Calculated properties

compound	symmetry	system	method	remark	result
rutile TiO2	-	vanadium-for-titanium substitution, charge state -1, spin S = 1, roughly D2h local symmetry	DD-PBE0 on HSE06 geometries	-	net unpaired spin on all oxygen atoms combined 0.08 electrons; net unpaired spin on all titanium atoms combined 0.17 electrons; net unpaired spin on all vanadium atoms combined 1.75 electrons
monoclinic ZrO2	P21/c	vanadium (V, which isn't a vacancy) on Zr's site, charge +2, spin 1/2, about C1 symmetry	r2SCAN on HSE06 geometries	a lower, rearranged state exists	net unpaired spin on all oxygen atoms combined 1.05 electrons; net unpaired spin on all vanadium atoms combined -0.02 electrons; net unpaired spin on all zirconium atoms combined -0.03 electrons